DFT results

| formula | symmetry | functional | lowest optical phonon frequency at Γ (imaginary shown as negative) [cm-1] |
|---|---|---|---|
| SrZn3Al | I4mm | GGA-PBEsol | 60.16 |